| Formula | Symmetry | System | Method | Remark | Result |
|---|---|---|---|---|---|
| Li6S2Se | I4/mmm | +0.75% biaxial strain in the (001) plane | r²SCAN | - | lattice constant a 4.122 Å; lattice constant c 17.33 Å; density 2.083 g/cm³; mean distance to the nearest neighbour 2.504 Å; shortest distance from S to its first shell of neighbours 2.496 Å; longest distance from S to its first shell of neighbours 2.499 Å |
| SnGaZn2Pd4 | P4/mmm | - | HSE | - | density of states within about 0.2 eV of the Fermi level 0.307 states/eV per atom |
| BiTlLi2Br6 | R-3 | - | optB88-vdW | - | hole mass (harmonic mean over directions) 0.742 m_e |
| ordered Mg0.5Cd0.25Hg0.25Te | I-4 | - | SevenNet-0 (machine-learned potential) | - | bulk modulus 36 GPa |
| LiCsTeBrCl5 | P1 | - | DFT-LDA | - | formation energy -1.4 eV per atom |
| VNbCa3O8 | Cm | - | GGA-PBEsol | - | mean electronic relative permittivity 3.834; long-wavelength refractive index (mean over directions) 1.958 |
| KNO2 | C2 | - | SevenNet-0+D3(BJ) (machine-learned potential) | without LO-TO splitting | highest zone-center phonon frequency 1284 cm⁻¹ |
| GaNiMg4 | I422 | - | HSE | - | elastic constant C33 116.8 GPa; elastic constant C44 35.45 GPa; Poisson's ratio (Hill average) 0.353 |
| Pb4CaS5 | I4/m | - | r²SCAN | - | volume 26 Å³ per atom |
| TaNi5 | P-62m | -3% uniaxial strain along [0001] | GGA-PBEsol | - | energy relative to the unstrained cell 10.35 meV/atom; uniaxial stress, positive in tension -9.753 GPa |
| Be2PN3 | Cmc21 | +1.5% uniaxial deformation along [001], cell otherwise fixed | HISS | - | calculated smallest direct gap 7.234 eV |
| ScInNa2SeS3 | Pm | - | MACE-MPA-0 (machine-learned potential) | - | lowest optical phonon at the zone centre (negative if imaginary) 69.49 cm⁻¹ |
| Sn4NiRu | R-3m | - | r²SCAN+rVV10 | - | volume 20 Å³ per atom |
| Ba2SrBr5Cl | Cm | - | r²SCAN | without LO-TO splitting | highest zone-center phonon frequency 143 cm⁻¹ |
| ZnPd2Ta3 | P4mm | - | PBEsol+SOC | - | density of states within about 0.2 eV of the Fermi level 0.765 states/eV per atom |
| MgSc2In | P4/mmm | - | GGA-PBEsol | - | elastic constant C13 56.38 GPa; elastic constant C33 84.77 GPa; elastic constant C44 63.10 GPa; Poisson's ratio (Hill average) 0.249; longitudinal speed of sound in a polycrystal 5.145 km/s; transverse speed of sound in a polycrystal 2.973 km/s |